{"compound": "aqueous [Ge(HO2)2(OH)2(H2O)]", "system": "trigonal bipyramidal, singlet, ligand bound by 2 O, protonated at O ×2; ligand, in any protonation state: peroxide", "method": "B3LYP-D4/C-PCM with no outer waters", "shortest germanium–ligand oxygen bond distance [angstrom]": 1.849, "longest bond length from Ge to the ligand's O [Å]": 1.866, "Ge–OOH distance [angstrom]": 1.785, "bond length R(Ge–OH₂) [angstrom]": 2.108}
{"compound": "4H-silicon carbide", "space_group": "P63mc, hexagonal", "system": "B_Si–C_i center, 4H polytype, charge 0, spin 1/2, on the hexagonal site of Si, about Cs symmetry, nucleus: Si with 4 C at 1.87 to 1.94 Å, 2.94 Å from the atom with the most spin, mean of 2 alike", "method": "r²SCAN on HSE06 geometries", "N↑ − N↓ in the atom's Voronoi cell [electrons]": 0.035}